iron diantimonide (010) in Pnnm, orthorhombic, slab thickness = 9.6 Å by r²SCAN+rVV10 => work function φ 4.87 eV
PtPd6Ag2 intermetallic in C2/m, monoclinic, (100) surface plane, slab thickness = 16.6 Å by TM => work function φ 4.74 eV
HfNiAl in P-62m, (10-10) surface, 17.7 Å film by r2SCAN meta-GGA => work function φ 3.95 eV
Ir3Co intermetallic, (100) film, approximately 8 Å thick, with Ni on the outermost Co sites by DFT (PBEsol) => work function φ 5.49 eV
V3PdCu in I4mm, (110) surface, 6.4 Å film by optPBE-vdW => work function φ 4.79 eV
FePt2Ni8 intermetallic in C2/m, monoclinic, (100) surface plane, slab thickness = 6.2 Å by DFT (PBEsol) => work function φ 5.05 eV
TiPd2In intermetallic in P6_3/mmc, hexagonal, (10-10) surface plane, slab thickness = 3.8 Å by DFT-LDA => work function φ 4.63 eV
Hf6In2N (hafnium indium nitride) in P-3m1, trigonal, (0001) surface plane, slab thickness = 20.4 Å by HSE06 hybrid DFT => work function φ 4.27 eV